DFT results

r²SCAN predicts that MnRuAs [#62] has an average atomic basin volume of manganese from Bader analysis of 11.8 Å3, an average atomic basin volume of ruthenium from Bader analysis of 16.8 Å3 and an average atomic basin volume of arsenic from Bader analysis of 16.4 Å3.